Crystal & Space group & Theory & Conduction-band effective mass [m_0] \\
\hline
K2 Np1 S6 U1 & P2$_{1}$/c, No. 14 & r2SCAN+rVV10 & 23.00 \\